Calculated properties

Q: What does rev-vdW-DF2 give for HfO3 in Cmcm, #63?
A: The CBM effective mass is 1.00 m0.

Task: estimate the r2SCAN result for a sheet of Sn2SeTe (+1% biaxial strain in its plane).
Answer: CBM effective mass 0.18 m0

Task: estimate the r2SCAN result for Ga2B3N5 in Cm, #8 ((010) biaxial strain, ε = -0.75%).
Answer: CBM effective mass 0.43 m0

Task: estimate the r²SCAN+D3(BJ) result for PbRuO3 in P21/m, #11 (under an applied pressure of 6 GPa) (remark: doubtful).
Answer: CBM effective mass 2.66 m0

Task: estimate the HSE06+D3 result for C18H14O2Se2 in P-1, #2 (remark: doubtful).
Answer: CBM effective mass 1.25 m0

Q: What does LDA give for KMgSbBr2Cl4 in C2, #5?
A: The CBM effective mass is 1.18 m0.

Q: What does PBEsol+D3(BJ) give for TeAsI in P21/m, #11?
A: The CBM effective mass is 0.22 m0.

Task: estimate the r2SCAN result for SrTa2O6 in C2/m, #12 ((100) biaxial strain, ε = +1%).
Answer: CBM effective mass 1.16 m0